DFT results

gaseous Ni(O)H, name: hydridooxonickel
functional: ωB97X-D3(BJ)
remark: a ground state's spin is unsure
harmonic normal-mode frequency no. 1 of 3 counted from the lowest: 330 cm-1
harmonic normal-mode frequency no. 2 of 3 counted from the lowest: 554 cm-1
harmonic normal-mode frequency no. 3 of 3 counted from the lowest: 1891 cm-1

Mo(110) (clean surface), reaction Hf(NMe2)4 → Hf(NMe2)3* + NMe2* (Hf(NMe2)4 = tetrakis(dimethylamido)hafnium) at a full inhibitor layer of (dimethylamino)trimethylsilane (bound by SiMe3(NMe2) → SiC5H14N* + ½ H2; 2.0 per nm²), A = 1.54 nm², P = 10 Pa
functional: transition-state theory on rev-vdW-DF2//r2SCAN+rVV10
remark: not checked against measurements; the inhibitors move aside, over an unknown barrier; with estimated vibrations
log10 of the rate constant from the adsorbed state in s⁻¹ at 250 °C: -4.5

low-density a-InGaZnO<sub>4</sub> model with ρ = 4.75 g·cm⁻³, Ga atom (bonded to 4 O; 3.53 Å from the defect) at an O vacancy holding one H (charge +1; as H on metal; the missing O was bonded to 2 In and 1 Ga; nearest metals Ga at 1.8 Å, In at 2.3 Å, In at 2.7 Å, Zn at 3.2 Å and In at 3.5 Å)
functional: r2SCAN
remark: such values missed their lab check; a learned potential made the glass
NQCC C_Q for Ga-71: 21.3 MHz
quadrupole asymmetry parameter η: 0.70

substitutional fluorine at the O site in the 180° polarization domain wall lying on (010) in Pca2_1 Hf<sub>0.5</sub>Zr<sub>0.5</sub>O<sub>2</sub>, wall retaining the tetragonal pattern and polar-layer alignment, layer-by-layer cation order along [001], q = +1, defect at reduced coordinates (0.25, 0.75, 0.25) of the nonpolar parent structure, 3-fold oxygen site, 53 Å² of wall per defect
functional: r2SCAN on r2SCAN+rVV10 geometries
remark: not checked against measurements; uncorrected for its images' field, which can attract the wall
E<sub>b</sub> to the domain wall (positive if attractive): -0.003 eV
energy difference between the two domains (absolute value): 0.008 eV

Ir(CH<sub>2</sub>CHCH<sub>2</sub>)(CO)<sub>3</sub>* → Ir(CO)<sub>3</sub>* + CH<sub>2</sub>CHCH<sub>2</sub>* on Ir(111)
functional: optB88-vdW//rev-vdW-DF2
remark: the same calculation in rev-vdW-DF2 missed its lab check; it probably has a faster way to split
energy of the activated complex relative to the reactant in the gas phase: -3.14 eV

amorphous SiO2 with 4.1 OH per nm², band of the rock of CH3 bonded to N (the 3rd highest in wavenumber of 4 such; one mode per cell) at the reacting site before the step O-H* + O-SiMe2(NMe2)* → (O)2SiMe2* + HNMe2 (earlier: SiMe2(NMe2)2 binds at O-H and loses NMe2 as HNMe2), 1.5 nm² cell
functional: r2SCAN+rVV10
remark: one small patch, and a learned potential made the glass
relative contribution of the named vibration to the band: 78 %

atomic B adsorbed on Si-terminated IrSi(011) (axes b < a < c)
functional: rev-vdW-DF2
remark: this method missed its lab check
E<sub>f</sub> (vs. BH<sub>3</sub>(g), H<sub>2</sub>(g)): -0.14 eV

wurtzite Al<sub>0.67</sub>Sc<sub>0.33</sub>N alloyed with Ca and Hf at 8.33% and 8.33% of the cation sites, respectively, relaxed lattice parameters and positions (zero stress), one Al<sub>24</sub>Sc<sub>16</sub>Hf<sub>4</sub>Ca<sub>4</sub>N<sub>48</sub> SQS, no configurational averaging
functional: r2SCAN+rVV10
effective number of nearest neighbors of Al: 3.9
mean interatomic distance from Al to its bonded neighbors: 1.914 Å
effective number of nearest neighbors of Sc: 4.0
mean interatomic distance from Sc to its bonded neighbors: 2.094 Å
effective number of nearest neighbors of Hf: 4.1
mean interatomic distance from Hf to its bonded neighbors: 2.068 Å

a-Si<sub>3</sub>N<sub>4</sub> slab terminated by NH<sub>2</sub> (4.3 nm⁻²) and NH (4.3 nm⁻²), reaction [C11H19O2]* + MoO2Cl2 → Cl* + [C11H19O2]MoO2Cl at a full inhibitor layer of 2,2,6,6-tetramethyl-3,5-heptanedione (enol) (bound by Hthd + NH2* → C11H19O2* + NH3; 1.7 per nm²), A = 1.16 nm², P = 10 Pa
functional: transition-state theory on HSE06-D3(BJ)//r2SCAN+rVV10
remark: not checked against measurements; from a constrained structure, not a true saddle; its edge-sharing tetrahedra may be unusually reactive; one patch of a glass that a learned potential made; the slab has a lower form; with estimated vibrations
log10 of the rate constant from the adsorbed state in s⁻¹ at 400 °C: -13.4

gaseous pyrimidine
functional: PBE0-D3(BJ)//ωB97X-D3(BJ)
vertical ionisation energy (VIE): 9.59 eV

SiH<sub>3</sub>Cl* → SiH<sub>2</sub>Cl* + H* on O-precovered, Si-terminated tetragonal MoSi<sub>2</sub>(112) (12.1 O/nm²), slab cell with a surface area of 1.24 nm²
functional: optB88-vdW//rev-vdW-DF2
remark: the same calculation in rev-vdW-DF2 missed its lab check on clean surfaces' barriers; the layer has a lower arrangement that the search missed; the surface itself rearranges; may include a further rebuilding of the surface; it binds differently on the clean surface
transition-state energy relative to that on the clean surface, both referenced to the gas phase: 0.73 eV

unsupported 6-cation-layer ZrO<sub>2</sub> (100) slab cleaved from the antipolar Pbca phase, indices based on a 10.1 × 5.3 × 5.1 Å unit cell, F substituted for 1 O per 27 Å² on each face, 2 F per O removed
functional: one-shot HSE06 on r2SCAN+rVV10 orbitals and geometries
remark: not checked against measurements
surface formation energy (mean of both faces, relative to the crystal and free HF and H2O at 0 K): 0.31 J m-2
energy measured from bulk monoclinic (P21/c) and reservoirs of free HF and H<sub>2</sub>O at 0 K: 140.1 meV per cation
energy of the parent bulk crystal relative to the bulk monoclinic (P21/c) phase: 54.5 meV per cation
reaction energy ΔE<sub>r</sub> of the pristine film with HF, releasing H<sub>2</sub>O, per O replaced by 2 F (negative if favourable): -2.418 eV
ionisation potential shift relative to the clean slab (measured from the bulk valence band maximum, averaged over the two faces): 1.23 eV